Computed values

compound; symmetry; case; theory; result
TmAs; Fm-3m; same cell size and shape as TmSb; PBEsol; "mean NN distance 3.058 Å; average of the 6 shortest interatomic distances from the As site 3.058 Å"
LiAlPI; R3m; -; PET-OMAD-S (machine-learned potential); bulk modulus B0 20 GPa
CdZnS2; P3m1; biaxially strained by +1% in the (10-10) plane; MACE-MPA-0 (machine-learned potential); "ΔE vs. the undeformed cell 1.407 meV per atom; mean in-plane stress σ∥ (positive = tensile) 0.966 GPa"
TaMoC2; P4/mmm; ε_[110] = +2%, uniaxial; LDA; electronic density of states near the Fermi level (within about 0.2 eV) 0.475 states/eV per atom